| Compound | Space group | System | Functional | Remark | Result |
|---|---|---|---|---|---|
| m-zirconia | - | O vacancy, charge -1, spin 1/2, on the O site with 4 Zr at a mean 2.21 Å, about C1 symmetry, nucleus: Zr with 6 O at 2.03 to 2.32 Å, 3.31 Å from the atom with the most spin | PBEsol on HSE06 geometries | - | net spin on the atom (in its Voronoi cell) 0.093 electrons |
| initially bare MgO(100), after adsorbing 11.4 HF per nm² | - | 1.41 nm² cell | r2SCAN+rVV10 | a rebuilt layer, which a real surface needn't reach; from a provisional projection | mean ICOHP of the intact back bonds to O before the modification (lifted surface Mg bonded to 2 F of the added atoms) -1.41 eV; mean ICOHP of the intact back bonds to O after the modification (lifted surface Mg bonded to 2 F of the added atoms) -1.29 eV |
| two-atom system of uncharged F and Fe in free space | - | most stable electronic state found, E = 0 for the dissociated atoms | scalar-relativistic PBE0 | not checked against measurements | interaction energy (0.4 Å apart) 941.3 eV; interaction energy (0.45 Å apart) 652.5 eV; interaction energy (0.5 Å apart) 458.7 eV; interaction energy (0.6 Å apart) 239.1 eV; interaction energy (0.7 Å apart) 134.2 eV; interaction energy (0.8 Å apart) 79.79 eV |
| bare Cu(111) | - | tricarbonyl(trimethylenemethane)ruthenium adsorbed on a full inhibitor layer of pyridine (bound by pyridine → C5H4N* + ½ H2; 4.7 per nm²), 1.48 nm² cell | optB88-vdW//r2SCAN+rVV10 | not checked against measurements | molecular adsorption energy (negative if bound) -0.61 eV |
| Rh2Si | Pnma | at stoichiometry | r2SCAN + transition-state theory with r2SCAN vibrations | this method missed its lab check on diffusion in compounds; a lower path may exist | Arrhenius activation energy at 300 °C of the net-transport (not tracer) diffusivity of Rh (along a) 2.96 eV; log10 of the net-transport (not tracer) diffusivity of Rh in cm²/s at 100 °C (along a) -40.6; log10 of the net-transport (not tracer) diffusivity of Rh in cm²/s at 300 °C (along a) -26.6; log10 of the net-transport (not tracer) diffusivity of Rh in cm²/s at 400 °C (along a) -22.8; prefactor of the net-transport (not tracer) diffusivity of Rh (along a) 0.3 cm²/s; activation volume of the net-transport (not tracer) diffusivity of Rh (along a) 0.85 atomic volumes |
| bond scission in a free BCl2(NH2) molecule to form BCl2 and NH2 | - | - | CCSD(T)//ωB97X-D3(BJ) | not checked against measurements | bond dissociation energy at 0 K 5.75 eV |
| fcc Cu(111)/hcp Ru(0001) interface with 14.9 O atoms/nm² | - | sequence from the lowest layer up, 13:12 near-coincidence of surface cells, strains within 1.4%, 16° rotation between one crystal's close-packed rows and the next's | DFT-r2SCAN | an idealized interface | mean Bader charge of the interlayer's O atoms -0.96 e; shortest O-Cu distance 1.90 Å; shortest O-Ru distance 1.97 Å |
| Ruddlesden-Popper Ba3Ti2O7 | - | (001) film at 0% biaxial strain, space group Fmm2, the ideal Ruddlesden-Popper cell's axes a ≤ b | PBEsol on r2SCAN+rVV10 geometries | not checked against measurements | mean Born effective charge of Ba along a 2.73 e; mean Born effective charge of Ba along b 2.73 e; mean Born effective charge of Ba along c 2.85 e; mean Born effective charge of Ti along a 6.27 e; mean Born effective charge of Ti along b 6.27 e; mean Born effective charge of Ti along c 5.56 e |